{"formula": "monoclinic ScOF", "sg": "P21/c", "xc": "DFT-HSE06", "theoretical band gap [eV]": 6.40}
{"formula": "orthorhombic LuBO3", "sg": "Pnma", "xc": "DFT-HSE06", "theoretical least direct gap [eV]": 6.72}
{"formula": "CuCd2GaTe4", "sg": "I-42m", "xc": "DFT-HSE06", "theoretical least direct gap [eV]": 1.34}
{"formula": "orthorhombic CaB2O4", "sg": "Ama2", "xc": "DFT-r2SCAN", "net moment [μB per atom]": 0.00}